Simulation summary

When triclinic BeAl2Te3Se (space group P1, No. 1) is calculated with r2SCAN, the longest distance from Te to its first shell of neighbours is 2.647 Å.
We ran r2SCAN+rVV10 on monoclinic ordered NiTe0.25S0.75 (space group Pm, No. 6) (under uniaxial strain of +0.75% in the [100] direction) and found that its longest distance from Te to its first shell of neighbours is 2.594 Å and its mean transverse strain is -0.228 %.
When arsenopyrite-type FeAsTe (under uniaxial strain of -1% in the [010] direction) is calculated with HSE06, the longest distance from Te to its first shell of neighbours is 2.655 Å and the mean transverse strain is 0.123 %.
When IrSnTe (space group P21/c) (-1.5% biaxial strain in the (001) plane) is calculated with r2SCAN, the longest distance from Te to its first shell of neighbours is 2.906 Å and the strain normal to the (001) plane is 0.896 %.
When orthorhombic ordered CaSe0.25Te0.75 (space group Cmmm, No. 65) is calculated with r2SCAN, the longest distance from Te to its first shell of neighbours is 3.210 Å.
We ran HSE06 on monoclinic ZnCd3SSe2Te (space group Cm, No. 8) (under uniaxial strain of +3% in the [010] direction) and found that its longest distance from Te to its first shell of neighbours is 2.823 Å and its mean transverse strain is -0.983 %.
When orthorhombic SnSTe (space group I2_12_12_1, No. 24) is calculated with HSE06, the longest distance from Te to its first shell of neighbours is 2.741 Å.
We ran r2SCAN on orthorhombic Li2GeSe2Te (space group Imm2, No. 44) and found that its longest distance from Te to its first shell of neighbours is 2.868 Å.
When Zn4SSeTe2 (space group Cm) (+3% uniaxial strain along [010]) is calculated with HSE06, the longest distance from Te to its first shell of neighbours is 2.663 Å and the mean transverse strain is -0.832 %.